Computed values

| Crystal | Space group | Theory | Span between the two doping limits [eV] |
|---|---|---|---|
| tetragonal indium gallium antimonide (In₃GaSb₄) | No. 121 | derived from HSE06, and from the study of doping limits (r2SCAN+rVV10, against HSE06's band edges) | 1.76 |
| tetragonal TlGaTe₂ (thallium gallium telluride) | No. 140 | derived from HSE06, and from the study of doping limits (r2SCAN+rVV10, against HSE06's band edges) | 1.55 |
| Cd4ZnSe5 | R3m | derived from HSE06, and from the study of doping limits (r2SCAN+rVV10, against HSE06's band edges) | 2.45 |
| tetragonal Cd₂GeSiP₄ | No. 82 | derived from HSE06, and from the study of doping limits (r2SCAN+rVV10, against HSE06's band edges) | 1.77 |